Calculated properties

With PET-OMAD-S (machine-learned potential), we obtain for ClHIn in I4/mmm (at 6 GPa) a lowest Γ-point phonon frequency excluding acoustic modes (imaginary reported as negative) of 42.25 cm⁻¹.